tetragonal ZrAu<sub>4</sub> (space group I4/m) was studied in r²SCAN, where its Zr 4d partial density of states at the Fermi level per eV per Zr atom equals 0.69 and its Au 5d partial density of states at the Fermi level per eV per Au atom equals 0.071.
orthorhombic VNi<sub>2</sub>Pt<sub>5</sub> (space group Pbam) was studied in r²SCAN, where its V 3d partial density of states at the Fermi level per eV per V atom equals 1.20, its Ni 3d partial density of states at the Fermi level per eV per Ni atom equals 1.35 and its Pt 5d partial density of states at the Fermi level per eV per Pt atom equals 0.66.
hexagonal ZrRhGa (space group P-62m) was studied in r²SCAN, where its Zr 4d partial density of states at the Fermi level per eV per Zr atom equals 0.69, its Rh 4d partial density of states at the Fermi level per eV per Rh atom equals 0.45, its Ga 4s partial density of states at the Fermi level per eV per Ga atom equals 0.020 and its Ga 4p partial density of states at the Fermi level per eV per Ga atom equals 0.49.
hexagonal GdPtSn (space group P-62m) was studied in r²SCAN, where its Gd 5d partial density of states at the Fermi level per eV per Gd atom equals 0.36, its Gd 4f partial density of states at the Fermi level per eV per Gd atom equals 0.020, its Pt 5d partial density of states at the Fermi level per eV per Pt atom equals 0.13, its Sn 5s partial density of states at the Fermi level per eV per Sn atom equals 0.026 and its Sn 5p partial density of states at the Fermi level per eV per Sn atom equals 0.16.